First-principles data

- Au2Mn [I4/mmm], (001)-oriented surface, 8.6 Å thick film: DFT (PBE) (remark: doubtful: it includes the strain energy of another functional's geometry) surface energy γ 1.16 J m⁻²